Compound	Space group	Case	Method	Remark	Result
GaN	-	$\mathrm{Be_{Ga}}$ defect, charge -1, C3v symmetry, local vibrational mode: the 2nd highest of 2, in a phonon gap	r2SCAN meta-GGA	its lab check passed, but had no case like this	vibrational frequency in the harmonic approximation 472 cm^-1; mode wavenumber in the harmonic approximation (one N 1.83 Å from the defect's Be labelled as ¹⁵N rather than ¹⁴N) 466 cm^-1
zinc-blende SiGe	F-43m	Y on Si's site, an ordered alloy, charge 0, spin 1/2, about Cs symmetry, nucleus: Si with 4 Ge at 2.39 to 2.40 Å, 5.5 Å from the atom with the most spin, mean of 3 alike	HSE06 hybrid DFT	sensitive to the k-mesh; rough, as it's sensitive to the k-mesh; the isotropic part lacks core polarization	isotropic hyperfine interaction with the ²⁹Si nucleus -25.2 MHz; anisotropic ²⁹Si hyperfine constant b (A∥ = a + 2b) -3.96 MHz
polar orthorhombic (Pca21) Hf0.5Zr0.5O2 with Lu on 6.25% of the cation sites and compensating vacancies on 1.56% of the O sites	-	(111) film at 0% biaxial strain, one quasi-random Hf15Zr15Lu2O63 cell, uniform polarization reversal with oxygen crossing the cation planes, through Pbcm	DFT (PBEsol)	not checked against measurements	polarisation switching barrier 154.6 meV per formula unit; ΔE(reversed − initial), same dopant site occupancy 2.9 meV per formula unit; ferroelectric polarization P$_{s}$ along c, half of the total reversal 2P_s 66.3 μC/cm²
(0001) face of beta-Si$_{3}$N$_{4}$ carrying 6.0 NH$_{2}$ sites and 6.0 NH sites per nm²	-	band of the rock of NH2 bonded to Si (the 3rd highest in wavenumber of 3 such; one mode per cell) at the reacting site after the step N-HfCl(NH2)2* + NH3 → N-Hf(NH2)3* + HCl (earlier: HfCl4 binds at N-H and loses Cl as HCl, then NH3 replaces the grafted group's Cl with NH2, releasing HCl (twice)), A$_{cell}$ = 1.5 nm²	rev-vdW-DF2	not checked against measurements; the product may have lower forms; less sure, as it couples to atoms that were held	surface-normal component of the infrared intensity per cell 0.8 km/mol
Ge(111), with one H on each top Ge atom	-	etch step (*Ge)GeH3 + H2O(g) → *GeH + GeH3(OH)(g) (H2O breaking the last Ge-Ge back bond), 1.25 nm² cell	RPBE//r2SCAN+rVV10	not checked against measurements	reactant adsorption energy (negative if bound) 0.15 eV; reaction energy from separated reactants to separated products 0.33 eV; energy of reaction from infinitely separated reactants to surface-bound products prior to desorption 0.50 eV; E$_{des}$ of the gaseous product -0.17 eV
Si_db (back-bonded to two Si and one O) in the vicinity of the interface of HfO$_{2}$/SiO$_{2}$ on a Si(001) substrate (model no. 2)	-	0.5 Å into the Si from interface 1, the upper (001) face of Si against SiO2, total charge -1, reaction: Si-H + H in a bond of the channel → bare Si + H2	HISS	one path at one site in one model; the bonds that change differ from those named; an end point may not be fully relaxed; the same calculation in HSE06 missed its lab check	energy of the transition state relative to the neutral dangling bond alone, H2 in the gas and an electron at the conduction edge of Si 1.29 eV
otherwise hydrogen-covered silicon (110) face	-	band of the Si-H stretch of SiH bonded to three Si (4 modes per cell) at the reacting site after the step BCl3(g) → BCl2* + Cl* (at two bonded surface atoms (bare Si and bare Si)), A$_{cell}$ = 1.3 nm²	rev-vdW-DF2	not checked against measurements; the product may have lower forms	surface-normal component of the infrared intensity per cell 17 km/mol
trigonal Nb$_{2}$N	P-31m	$\mathrm{C_{i}}$ defect, another low-energy configuration, substitutional C on the N sublattice with the ejected N left off-lattice, C with 6 Nb and 1 N neighbors and 0.14 Å from the closest N site of the perfect crystal	r2SCAN meta-GGA	-	partial charge on carbon from Bader analysis -1.80 e; Bader atomic volume of carbon 10.4 Å3
low-density non-crystalline InGaZnO$_{4}$ (mass density 5.24 g/cm³)	-	O atom (bonded to 2 In, 1 Ga and 1 Zn; 3.05 Å from the defect) at an O vacancy with one H 2.1 Å away (charge -1; as H on metal; the missing O was bonded to 2 Ga and 1 Zn; the metals nearest to the vacant site are Ga at 1.4 Å, Ga at 1.4 Å, Zn at 1.9 Å, Ga at 3.8 Å and In at 3.8 Å)	LAK on r2SCAN geometries	such values missed their lab check; a learned potential made the glass; metals trap two of the electrons, and in HSE06 such forms are almost never as stable as charge +1	¹⁷O C_Q -2.31 MHz
interstitial H near the interface of Al2O3 on Si(001)	-	0.8 Å into the Si from interface 1, the upper (001) face of Si against Al2O3, bonded to 1 O at charge +1, bonded to 1 Si at charge -1	HSE06 hybrid DFT	one site in one model	net spin magnetic moment in charge state 0 1 μB; H–Si bond length, the shortest bond of the H atom, in charge state 0 1.527 Å; q$_{IAO}$(H), charge state 0 -0.16 e; peak single-atom spin from Hirshfeld population analysis, on Si, in the 0 charge state 0.32 μB
cubic In$_{2}$O$_{3}$	-	$\mathrm{Os_{In}}$ defect, charge +2, spin 3/2, on the In site with 6 O at a mean 2.18 Å, about S6 symmetry, nucleus: Os with 6 O at 1.97 to 1.98 Å, part of the defect and with the most spin	HSE06 hybrid DFT	transition-metal guests' couplings missed their lab check; much of the isotropic part may be the PAW potential's error; the PAW potential made test molecules' isotropic parts too large; the orbital term is left out, and may be large; the isotropic part lacks core polarization; in a test radical the isotropic part was over 25% off the all-electron value	isotropic hyperfine parameter a of ¹⁸⁹Os -280 MHz
Ni substituting for Cu at the (211) twin boundary in θ-CuAl$_{2}$	-	1 solute atom per 0.74 nm²	RPBE	not checked against measurements	Rice-Wang embrittlement energy per solute atom, signed negative for embrittlers and positive for cohesion enhancers, solute at its lowest-energy site on either fracture surface 0.04 eV